Simulation summary

When SbNb₂AsO₁₀ (Pm) (+3.6% biaxial strain in the (001) plane, other dimensions held) is calculated with PBE, the strain energy is 33.40 meV per atom and the mean in-plane stress (negative in compression) is 10.67 GPa. We ran r2SCANh on La2GaInO6 (P4/mmm) and found that its calculated direct band gap is 4.157 eV. When Li2TaNbO6 (C2/m) is calculated with MACE-MPA-0 (machine-learned potential), the volume per atom is 13 Å³ per atom. When S (P3₂21) is calculated with PBEsol, the bulk modulus B0 is 12 GPa. Measurements on S (Fddd) find a bulk modulus of 7.8 GPa (298 K). We ran PBEsol on defect chalcopyrite ZnGa₂Se₄ (I4̄) (+1.5% shear strain between [110] and [001]) and found that its electron effective mass is 0.13 mₑ. When AlLuO₃ (P3m1) is calculated with PBEsol, the calculated direct band gap is 2.647 eV. When CdI2 (R-3m) is calculated with optB88-vdW, the G_VRH is 9.01 GPa, the Young's modulus E in the Hill approximation is 23.25 GPa, the C11 is 41.62 GPa, the C12 is 15.72 GPa and the C13 is 9.23 GPa. In experiments on CdI2 (CdI2 type, P-3m1), the shear modulus is 8.51 GPa (298 K, Hill average of single-crystal elastic constants, Brillouin scattering). When Ge3Si (P3m1) (+3.6% shear strain between [1-100] and [0001]) is calculated with GFN1-xTB (tight binding), the lowest zone-center optical phonon frequency (negative if imaginary) is 54.49 cm⁻¹. When K₃Sb₂Cl₉ (P321) is calculated with PBEsol, the electron effective mass is 0.91 mₑ. When a sheet of Hf2ZrS2Se4 (+1.5% uniaxial strain in its plane, at right angles to a shortest lattice vector) is calculated with HSE06@PBE, the ionization energy is 6.3 eV. When ordered Sn₀.₂₅Si₀.₇₅ (P3m1) (on the lattice of GeSi3) is calculated with PBEsol, the electronic DOS in a window of about ±0.2 eV centered on the Fermi energy is 0.140 states/eV per atom. We ran RPBE on ZrSn₃C₄ (P4̄3m) (+1.5% uniaxial strain along [001]) (remark: doubtful) and found that its mh* (harmonic average over directions) is 0.716 mₑ.